Simulation summary

compound	symmetry	case	method	remark	result
ScCoAl5	P4/mmm, #123	neutral antisite Al on the Sc sublattice, 28-atom simulation cell	r2SCAN meta-GGA	-	density of states within about 0.4 eV of the Fermi energy 0.369 states/eV per atom
Ti4Al5	I4/mmm, #139	(1 1 0) surface plane, 12.2 Å thick	HSE06 hybrid DFT	-	density of states within about 0.2 eV of the Fermi energy 0.612 states/eV per atom
MgMnPd6	I4mm	(100) surface, 3.9 Å film	HSE06 hybrid DFT	-	density of states within about 0.2 eV of the Fermi energy 0.328 states/eV per atom; electron spin polarization in an energy window around E_F -12.03 %; largest on-site spin moment 4.464 Bohr magnetons
cubic V4GaS8	-	-	r2SCAN+rVV10	-	density of states within about 0.4 eV of the Fermi energy 0.629 states/eV per atom
HgIn2PbCl4	C2/m, #12	(0 1 0) surface plane, 10.8 Å thick	HSE06 hybrid DFT	-	calculated VBM–CBM gap 2.41 eV
TaNbMnB4	Imm2	(010) surface, 6.4 Å film	PBEsol+DMFT	-	largest long-lived d-shell local moment in the paramagnetic state 3.271 Bohr magnetons; largest equal-time local magnetic moment of any d shell 3.489 Bohr magnetons
Hf3NbCN2	Imm2	(010) surface, 4.5 Å film	HSE06 hybrid DFT	-	WF 2.87 eV
MgCd2Hg2S5	Imm2, #44	(1 0 0) surface plane, 6.2 Å thick	GGA-PBEsol	-	valence band maximum below the vacuum level 5.49 eV
Ru6CoAg	P4/mmm, #123	-	optB86b-vdW	-	density of states within about 0.4 eV of the Fermi energy 1.331 states/eV per atom
CaNd2Ni4Ga2	C2/m, #12	-	MACE-MPA-0 (machine-learned potential)	-	formation energy per atom -0.47 eV/atom
Pt4SSe4Te3	Cm, #8	neutral antisite S on the Pt sublattice (next to 5 Se and 1 Te), 24-atom supercell, referenced to the pure elements	BEEF-vdW	doubtful: it includes the strain energy of another functional's geometry	formation energy 1.93 eV
half-Heusler YbPdBi	-	(1 1 0) surface plane, 11.7 Å thick	r2SCAN+SOC	-	surface energy σ 0.93 J m⁻²
Hg3S2Se	Cc, #9	(0 1 0) surface plane, 12.7 Å thick	r2SCAN meta-GGA	-	valence band maximum below the vacuum level 5.64 eV
Zr4TiIn3	I4/mmm, #139	(1 0 0) surface plane, 6.5 Å thick	HSE03	-	WF 3.80 eV
Sn3Ge2	C2	-	r2SCAN meta-GGA	-	unit cell dimension a 6.211 Å; b lattice parameter 31.22 Å; cell length c 4.389 Å
Ca2Pb (dicalcium plumbide)	Pnma, #62	(1 0 0) surface plane, 7.4 Å thick	HSE06 hybrid DFT	-	valence band maximum below the vacuum level 3.03 eV
Mn4ZnN3	P6_3/mmc, #194	-	r2SCAN meta-GGA	-	density of states within about 0.4 eV of the Fermi energy 0.526 states/eV per atom; electron spin polarization in an energy window around E_F 20.66 %; largest on-site spin moment 3.006 Bohr magnetons
Rb2PdBr4Cl2	I4/mmm, #139	(1 0 1) surface plane, 17.6 Å thick	r2SCAN+rVV10	-	valence band maximum below the vacuum level 6.31 eV
Ca2HgSn	Fm-3m	(110) surface, 8.0 Å film	r2SCAN meta-GGA	doubtful	WF 3.52 eV
CaMgP	I4/mmm, #139	substitutional In impurity at the Mg site, 1-in-10 replacement	MACE-MPA-0 (machine-learned potential)	-	ΔE_sub 0.43 eV
Cu2CrGaO4	C2/m, #12	substitutional Zn impurity at the Cu site, 1-in-8 replacement	r2SCAN+rVV10	-	M_tot per cell 1 Bohr magnetons; largest on-site spin moment 2.568 Bohr magnetons
Mg2Cd2STe3	Cm, #8	-	HSE06 hybrid DFT	-	calculated VBM–CBM gap 2.05 eV
Cd2SnO4	Pbam	(110) surface, 9.7 Å film	vdW-DF-cx	-	valence band maximum below the vacuum level 5.23 eV
Sr2AuN	P21/m	(110) surface, 8.9 Å film	HSE06 hybrid DFT	-	EA 1.82 eV